Computed values

formula & space group & theory & K$_{0}$ [GPa] \\
\hline
MgCd3O4 & Pm-3m & SevenNet-l3i5 (machine-learned potential) & 130 \\